DFT results

| compound | symmetry | case | lab value | method | remark | result |
|---|---|---|---|---|---|---|
| Zn4In | No. 63 | - | - | r2SCAN | - | magnetic moment per atom 0.00 μB per atom |
| Fe3CoN | No. 221 | - | - | r2SCAN | - | density ρ 7.45 g/cm3; E_compound − E_competing phases 137 meV/atom; cohesion energy 4.72 eV per atom; DOS(E_F) 0.96 per eV per atom |
| WSi | No. 198 | - | - | r2SCAN | - | cell volume per atom 14.3 Å³ per atom |
| FeCo3Ge4 | No. 146 | - | - | r2SCAN | - | maximum local moment m_max 1.36 μ_B; μ_0M 0.35 T; magnitude of the spin polarization at the Fermi level 100 %; energetic preference for ferromagnetism over the lowest-lying alternative ordering 11 meV per magnetic atom |
| RbK2Pt8 | P63/mmc | (0001) surface | - | r2SCAN | - | electron work function 2.61 eV |
| Fe9Zn | R-3m | (0001) surface | - | RPBE | - | DFT (RPBE) adsorption energy for H* -0.44 eV; DFT (RPBE) adsorption energy for N* -0.85 eV; ΔE_H* − ΔE_N* (RPBE) 0.41 eV |
| BaMg20B32 | P-6m2 | no spin | - | r2SCAN | - | E_form -0.13 eV per atom |
| CeBiHf6Si8O32 | I-42m | - | - | r2SCAN | - | density ρ 6.67 g/cm3; E_compound − E_competing phases 48 meV/atom; cohesion energy 6.82 eV per atom |
| RuSbI | No. 198 | - | - | r²SCAN+rVV10 | - | magnetic moment per atom 0.00 μB per atom |
| LiNiCuSn | No. 216 | - | - | r²SCAN+rVV10 | - | cell volume per atom 13.6 Å³ per atom |
| NaScS2 | No. 166 | - | - | r²SCAN+rVV10 | - | magnetic moment per atom 0.00 μB per atom |
| CuV2O6 | Pbam | - | - | HSE06 | - | cell volume per atom 14.5 Å³ per atom |
| SrAlSi5O2N7 | No. 1 | - | - | r2SCAN | - | cell volume per atom 12.2 Å³ per atom |
| LaGa6(001) | No. 139 | - | - | the study of adsorption in HSE06 (starting from r²SCAN's structures) | - | energy of oxygen adsorption with the Heyd–Scuseria–Ernzerhof (HSE06) functional 0.04 eV |
| Pt4CuAg3 | P2/m | (111) surface | - | r²SCAN+rVV10 | - | electron work function 5.10 eV |
| CsSc2S3 | P-3m1 | - | - | LDA | - | magnetic moment per atom 0.00 μB per atom |
| Sr6ZrO8 | No. 225 | Na atom occupying a Sr lattice site (Na_Sr) | - | r²SCAN, against HSE06's band edges | - | deepest defect level measured from the nearest band edge 1.09 eV; depth of the impurity acceptor level above the top of the valence band 1.09 eV |
| CoCuBe2(221) | No. 123 | - | - | r2SCAN | - | electron work function 4.62 eV |
| HgSe | C2/c | - | HgSe (F-43m): formation enthalpy = -10.4 kcal/mol (298 K) | PBEsol | - | E_form -0.18 eV per atom |
| Fe3Rh2Al(110) | No. 123 | - | - | r2SCAN | - | E_surf 2.32 J/m^2 |
| Mn9Pd10Ge8(10-1) | No. 8 | - | - | r2SCAN | - | E_surf 1.23 J/m^2 |
| orthorhombic perovskite strontium hafnium oxide(001) | No. 62 | against: GaN | - | HSE06, as a correction to r²SCAN | from the mean of two faces 1.7 eV apart; about 1.9 eV more on a face of like energy | HSE06 ionisation potential (IP) 5.88 eV; electron affinity (EA) from the HSE06 hybrid functional 0.03 eV |
| Y3AlO6 | No. 36 | - | - | r2SCAN | - | E_form -3.74 eV per atom |
| Ru4TeSe7 | No. 4 | - | - | HSE06 | - | calculated energy band gap 1.08 eV |